DFT results

formula  system  method  mean Mn–O(H2O) bond length [Å]  ⟨n_HB⟩ donated to outer-shell waters  mean count of accepted hydrogen bonds from outer-sphere water
aqueous [Mn(H2O)6]²⁺  octahedral, sextet  B3LYP-D4/C-PCM with 12 explicit outer waters  2.230  12  3.5